Computed values

Within r²SCAN, YMnFeO4 in P4122 is found to have a net spin moment of 0.00 μ_B/atom.
A P atom occupying a S lattice site in orthorhombic ScLaSeS<sub>2</sub> in Pnma, #62 was studied in the study of a defect (r2SCAN, along one configuration coordinate), where its room-temperature linewidth of the acceptor emission band equals 0.38 eV and its HR factor of the defect equals 16.4.
Within r²SCAN, monoclinic ScBiLaNaO<sub>6</sub> in Pc, #7 is found to have an elastic shear modulus of 71 GPa and a Young's modulus E of 181 GPa.
CaEr2S4 in Pnma was studied in HSE (remark: 4f levels left out), where its computed minimum direct band gap equals 2.43 eV and its computed band gap including spin-orbit coupling equals 2.41 eV.